Compound, System, Method, Si-F distance at the transition state (a bond that the reaction forms) [Å], Fluorine–carbon separation in the transition state for the bond that breaks [Å], Lower bound on the imaginary frequency of the transition state [1/cm]
slab of Si(111) whose top-layer atoms are each capped with one H, "etch step (*Si)3Si• + C2F6(g) → (*Si)3SiF + CF3(CF2)(g) (the dangling bond taking F from C2F6), simulation box with 1.15 nm² in-plane area", r2SCAN+rVV10, 2.08, 1.68, 680